First-principles data

hybrid DFT (HSE06) gives vacancy-assisted diffusion of substitutional Al on Zn sites in zinc-blende ZnS (singly negative) an E$_m$ (3D) of 1.51 eV and an energy at the top of the highest solute-atom jump of 1.51 eV.